{"compound": "beta-Si3N4", "system": "substitutional Os on the Si site (Os_Si), net magnetization 1 μB (q = -3), 2 μB (q = -4)", "method": "hybrid DFT (HSE06)", "remark": "one charge is never the lowest (negative U); the spin is unsure; an unsure charge correction; such energies were too low in their lab check", "vertical electron photoionization energy of the defect in charge state -4 [eV]": 1.92, "vertical luminescence energy for valence-band hole capture, initial defect charge -4 [eV]": 3.85}
{"compound": "TiAl2", "space_group": "Cmmm", "system": "random substitution of titanium by aluminum, c = 6.2/100 per lattice site, or 19% relative to Ti sites only", "method": "DFT (PBEsol)", "root mean square deviation (RMSD) of atomic positions from the lattice sites [Å]": 0.07, "largest principal strain against the perfect crystal at equal volume (in any cell, uncertain by up to 2 points) [%]": 0.6}
{"compound": "Cl-substituted, OH-terminated amorphous Al2O3 (rearranged, 3.6 OH nm⁻² replaced)", "system": "A = 1.11 nm² per surface cell", "method": "r²SCAN+rVV10", "remark": "a rebuilt layer, which a real surface needn't reach; one patch of a glass that a learned potential made", "broken back-bond count per simulation cell": 7}
{"compound": "polar orthorhombic (Pca21) HfO2 with Al on 6.25% of the cation sites and compensating vacancies on 1.56% of the O sites", "system": "(001)-oriented film at 0% epitaxial strain, biaxial, one Hf30Al2O63 special quasirandom structure, uniform switching through the Pbcm phase, oxygen ions passing through the cation planes", "method": "DFT (PBEsol)", "remark": "not checked against measurements", "ferroelectric switching barrier [meV per formula unit]": 157.6, "ΔE(reversed − initial), same dopant site occupancy [meV per formula unit]": 12.2, "Ps along c (ΔP/2) [μC/cm2]": 71.4}